First-principles data

According to PBEsol, Mg_Mn in Mn₃Fe₂Si₃ [P6₃/mcm, No. 193] (1 of 12 replaced) (remark: doubtful) has a near-Fermi-level density of states (DOS, window half-width ≈ 0.4 eV) of 0.873 states/eV per atom, a spin polarization near the Fermi level of -0.88 %, a net spin magnetization integrated over the cell of 12.26 Bohr magnetons and a maximum atom-resolved spin moment of 2.780 Bohr magnetons.

At the LDA level, the (010) surface of Cd5STe4 [Cm] (4.5 Å film) shows an ionization potential (IP) of 5.68 eV.

According to r2SCAN, neutral Cuᵢ in CdHgZn₂Te₄ [Amm2, No. 38] (32-site supercell) has a greatest distance moved by any host atom of 0.173 Å.

According to mBEEF, a (001)-oriented surface of Y₂Al₃Si₂ [C2/m, No. 12] (film 6.4 angstroms in thickness) (remark: doubtful: it includes the strain energy of another functional's geometry) has an E_surf of 1.11 J m-2.